Calculated properties

compound	symmetry	system	theory	result
SmOF	Pnma	(010) surface, 3.7 Å film	PET-OMat-S (machine-learned potential)	γ_surf 0.73 J/m2
NiCsBr3	P6_3/mmc	V_Br (q = 0) defect, 30-atom simulation cell	PBEsol	total spin magnetic moment of the cell 11 Bohr magnetons; maximum site-projected spin moment 1.368 Bohr magnetons